Simulation summary

crystal, symmetry, method, offset of the lowest direct gap above the band gap calculated with DD-RSH-CAM [eV]
LaAgO2, "R-3m, rhombohedral", DD-RSH-CAM with spin-orbit coupling, 0.07
Ag2HgSiSeS3, Cm, DD-RSH-CAM with spin-orbit coupling, 0.22
alpha-bismuth oxide, -, DD-RSH-CAM with spin-orbit coupling, 0.21
Cs2Bi2ZnS5, "Pnma, orthorhombic", DD-RSH-CAM with spin-orbit coupling, 0.09
CaSeO4, I41/a, DD-RSH-CAM with spin-orbit coupling, 0.03
BaHf(BO3)2, R-3c, DD-RSH-CAM with spin-orbit coupling, 0.00
BaGa2SiS6, "P1, triclinic", DD-RSH-CAM with spin-orbit coupling, 0.14
Ga5P3Se3, "Cc, monoclinic", DD-RSH-CAM with spin-orbit coupling, 0.00